Computed values

| compound | space group | theory | result |
|---|---|---|---|
| GaNbO4 | C2/m, no. 12 | r2SCAN shifted to the HSE06 gap | index of refraction at 18° to the a-axis for a wavelength of 589 nm 2.02; n (E ∥ b, λ = 589 nm) 2.05; refractive index at 35° from [001] at a wavelength of 589 nm 2.10 |
| Nb2V3P2 | C2/m, no. 12 | r²SCAN | average Bader charge of Nb 0.77 e; average Bader charge of V 0.64 e; average Bader charge of P -1.74 e |
| Ca3Pt2Zn9 | Immm | r²SCAN | dNN(Zn–Zn) 2.55 Å; nearest-neighbour Pt–Zn distance 2.61 Å; nearest-neighbour Ca–Zn distance 2.99 Å |
| La2Cu3Au | Fmmm, no. 69 | r²SCAN | intensity reflection coefficient at 450 nm 45 %; intensity reflection coefficient at 550 nm 52 %; intensity reflection coefficient at 633 nm 76 %; intensity reflection coefficient at 650 nm 77 % |